## trigonal In2AlN2As in P3m1, neutral N monovacancy (V_N) (next to 4 In), cell size N_atoms = 24
HISS results
density of states N(E) averaged over approximately EF ± 0.4 eV: 0.121 states/eV per atom

## orthorhombic RhCuZn6 in Pmm2, neutral Cu monovacancy (V_Cu), cell size N_atoms = 32
GGA-PBEsol results
density of states N(E) averaged over approximately EF ± 0.4 eV: 0.311 states/eV per atom

## hexagonal Mn5Si3 in P63/mcm, Sb atom occupying a Si lattice site (Sb_Si), with 16.7% antimony
N12 results
density of states N(E) averaged over approximately EF ± 0.4 eV: 0.965 states/eV per atom
spin polarization ratio near the Fermi energy: 0.75 %
total spin moment ms of the cell: 20.5 μB
largest on-site spin moment: 3.088 μB

## tetragonal Ti2Rh in I4/mmm, Sr atom occupying a Rh lattice site (Sr_Rh), on 1 of 9 sublattice sites
HSE06 hybrid DFT results
density of states N(E) averaged over approximately EF ± 0.4 eV: 0.501 states/eV per atom

## tetragonal Sc2Pt9Bi in P4/mmm
GGA-PBEsol results
density of states N(E) averaged over approximately EF ± 0.4 eV: 0.505 states/eV per atom

## monoclinic TaNb2C3 in C2/m, neutral Nb monovacancy (V_Nb) (site 3 of 3), cell size N_atoms = 36
r2SCAN meta-GGA results
density of states N(E) averaged over approximately EF ± 0.4 eV: 0.281 states/eV per atom

## CrFe4Ir in F-43m, Rh substituting for Ir, 1 in 4
GGA-PBEsol results
remark: doubtful
density of states N(E) averaged over approximately EF ± 0.4 eV: 0.932 states/eV per atom
spin polarization ratio near the Fermi energy: 8.66 %
total spin moment ms of the cell: 21.59 μB
largest on-site spin moment: 2.040 μB

## tetragonal TiPd5Sb in P4/mmm, Cd atom occupying a Sb lattice site (Cd_Sb), on 1 of 4 sublattice sites
DFT-LDA results
density of states N(E) averaged over approximately EF ± 0.4 eV: 0.513 states/eV per atom

## tetragonal AgCuZnGeTe4 in I-4, Ga atom occupying a Zn lattice site (Ga_Zn), on 1 of 5 sublattice sites
HSE12 results
density of states N(E) averaged over approximately EF ± 0.4 eV: 0.127 states/eV per atom

## orthorhombic Zr3AlC in Cmcm, neutral Al antisite on the Zr site (Al_Zr) (14-fold site), cell size N_atoms = 30
r2SCAN+SOC results
density of states N(E) averaged over approximately EF ± 0.4 eV: 0.626 states/eV per atom

## Fe2AlSi in Pm-3m, neutral Al vacancy (8-fold site), 32-atom cell
vdW-DF2 results
density of states N(E) averaged over approximately EF ± 0.4 eV: 0.750 states/eV per atom
spin polarization ratio near the Fermi energy: -38.78 %
total spin moment ms of the cell: 5.772 μB
largest on-site spin moment: 0.715 μB

## orthorhombic Ti4N in Cmmm, neutral N self-interstitial (N_i), cell size N_atoms = 30
HSE06 hybrid DFT results
density of states N(E) averaged over approximately EF ± 0.4 eV: 0.462 states/eV per atom

## tetragonal BaAuAgGe2 in I-4m2, neutral Au monovacancy (V_Au), cell size N_atoms = 25
HSE06 hybrid DFT results
density of states N(E) averaged over approximately EF ± 0.4 eV: 0.326 states/eV per atom

## tetragonal Ta2NbSb in P42/mmc, neutral Nb monovacancy (V_Nb), cell size N_atoms = 32
r2SCAN+rVV10+SOC results
density of states N(E) averaged over approximately EF ± 0.4 eV: 0.543 states/eV per atom

## Hf4AlC3 in P63/mmc, neutral C vacancy (site 1 of 2), 48-atom cell
GGA-PBEsol results
density of states N(E) averaged over approximately EF ± 0.4 eV: 0.271 states/eV per atom

## tetragonal Nb2VPd9 in P4/mmm, W atom occupying a Nb lattice site (W_Nb), on 1 of 4 sublattice sites
r2SCAN meta-GGA results
remark: doubtful: the average over energy may be far from the value at the Fermi level itself, and can even change the other way
density of states N(E) averaged over approximately EF ± 0.4 eV: 0.656 states/eV per atom
spin polarization ratio near the Fermi energy: 40.50 %

## MgLaCuZn in F-43m, Ag substituting for Mg, 1 in 8
GGA-PBEsol results
density of states N(E) averaged over approximately EF ± 0.4 eV: 0.546 states/eV per atom

## rhombohedral Li2NiO6I in R3, neutral Li monovacancy (V_Li) (6-fold site), cell size N_atoms = 40
HSE06 hybrid DFT results
density of states N(E) averaged over approximately EF ± 0.4 eV: 0.004 states/eV per atom
total spin moment ms of the cell: 3 μB
largest on-site spin moment: 1.053 μB

## tetragonal V4Cr3Ir in P4/mmm, Hf atom occupying a vanadium lattice site (Hf_V), on 1 of 16 sublattice sites
HSEsol results
density of states N(E) averaged over approximately EF ± 0.4 eV: 0.463 states/eV per atom

## Cs2TaBr4I2 in I4/mmm
MS2 results
density of states N(E) averaged over approximately EF ± 0.4 eV: 0.799 states/eV per atom

## cubic NbVW2 in F-43m
HSE06 hybrid DFT results
density of states N(E) averaged over approximately EF ± 0.4 eV: 0.748 states/eV per atom

## PdTeSe in P21/m
GGA-PBEsol results
density of states N(E) averaged over approximately EF ± 0.4 eV: 0.461 states/eV per atom

## orthorhombic Ru2Al3 in Fmmm
GGA-PBEsol results
density of states N(E) averaged over approximately EF ± 0.4 eV: 0.366 states/eV per atom

## Nb2AlC MAX phase in P63/mmc, As substituting for Nb, 1 in 16
HSE12s results
density of states N(E) averaged over approximately EF ± 0.4 eV: 0.309 states/eV per atom

## hexagonal LaPt2Ag3 in P6/mmm, neutral Ag antisite on the Pt site (Ag_Pt), cell size N_atoms = 36
r2SCAN+D3(BJ)+SOC results
density of states N(E) averaged over approximately EF ± 0.4 eV: 0.370 states/eV per atom

## Cu5Ge in C2/m, neutral Cu-on-Ge antisite, 36-atom cell
r2SCAN meta-GGA results
density of states N(E) averaged over approximately EF ± 0.4 eV: 0.299 states/eV per atom

## monoclinic PdAgF4 in P21/c, neutral Pd antisite on the Ag site (Pd_Ag), cell size N_atoms = 24
r2SCAN meta-GGA results
density of states N(E) averaged over approximately EF ± 0.4 eV: 0.375 states/eV per atom

## LaCu2Bi2S2O4 in C2/m, Cl substituting for S, 1 in 8
SG4 results
density of states N(E) averaged over approximately EF ± 0.4 eV: 0.284 states/eV per atom

## SnZr2MoS8 in C2/m, neutral Zr vacancy, 24-atom cell
mBEEF results
density of states N(E) averaged over approximately EF ± 0.4 eV: 0.257 states/eV per atom

## triclinic Pt4S3Se3Te2 in P1
r2SCAN meta-GGA results
density of states N(E) averaged over approximately EF ± 0.4 eV: 0.257 states/eV per atom

## CrCo7 in Fm-3m, Mn substituting for Cr, 1 in 4
r2SCAN+rVV10 results
density of states N(E) averaged over approximately EF ± 0.4 eV: 0.826 states/eV per atom
spin polarization ratio near the Fermi energy: -19.54 %
total spin moment ms of the cell: 57.52 μB
largest on-site spin moment: 3.413 μB

## tetragonal Hf2VC3 in I4/mmm, P atom occupying a C lattice site (P_C) (next to 2 Hf and 4 V), on 1 of 15 sublattice sites
r2SCAN meta-GGA results
density of states N(E) averaged over approximately EF ± 0.4 eV: 0.302 states/eV per atom